Computed values

pristine (100) facet of Cu, ordered monolayer of the phosphonic acid C8H19O3P (R-PO(OH)2 → RPO3H* + ½ H2, R = octyl) by r2SCAN+rVV10 on rev-vdW-DF2 geometries (remark: not checked against measurements; a small difference, which magnifies errors; at one density or more, a proton has passed between the heads, so the equation gives their average form) => incremental reaction energy per added molecule (4.51 → 5.26 nm⁻², negative if exothermic) -2.2 eV